{"formula": "Al on N's site in a stack of monoclinic HfO2(001) between TiN(111) electrodes", "case": "in the electrode's outer plane at interface 1, at a site bonded to 6 Ti, 6.3×10¹³ per cm²", "xc": "LAK", "remark": "one site in one model; the defect moves or rebonds away from this site; only its sign was checked against measurements", "electron barrier shift (positive for an increase in effective work function) [eV]": 0.04}